Computed values

HSE06 on r2SCAN+rVV10 geometries predicts that a free-standing (100) slab of tetragonal (P42/nmc) HfO2 with 8 cation layers (indexed in a 3.6 × 3.6 × 5.2 Å basis, double-sided replacement of oxygen with NH, 3 per side per 37 Å² cell) (remark: not checked against measurements; it may have no barrier to the lower form; sensitive to the arrangement of H; only metastable; the k-mesh can miss a band edge) has an ionisation energy (mean of both faces) of 5.20 eV, an electron affinity referenced to the mean vacuum level of the two surfaces of 0.88 eV and a calculated electronic band gap (counting any surface states) of 4.32 eV.
HSE06 on r2SCAN+rVV10 geometries gives an antipolar o-ZrO2 (100) film (Pbca, freestanding, 6 cation layers thick) (indexed with a = 10.1 Å, b = 5.3 Å, c = 5.1 Å, 1 × (3 O → 2 N) per face per 27 Å² cell) (remark: this method missed its lab check; the k-mesh can miss a band edge) an ionisation energy from the bulk band edge (mean of both faces) of 6.73 eV.
r2SCAN+rVV10 predicts that a free-standing (11-20) film of 3 cation layers cut from α (corundum, R-3c) Ga2O3 (indexed on a 5.0 × 5.0 × 13.4 Å cell, bare) (remark: the same calculation in HSE06 missed its lab check; it may have no barrier to the lower form; only metastable; the k-mesh can miss a band edge) has an ionisation energy from the bulk band edge (mean of both faces) of 8.67 eV.
one-shot HSE06 on r2SCAN+rVV10 orbitals and geometries gives a (110)-cut slab of alpha-PbO2-type TiO2 (Pbcn) with 6 cationic layers and vacuum on both sides (Miller indices referred to a 4.5 × 5.5 × 4.9 Å cell, clean surface) (remark: this method missed its lab check; the k-mesh can miss a band edge) an ionisation energy from the bulk band edge (mean of both faces) of 8.18 eV.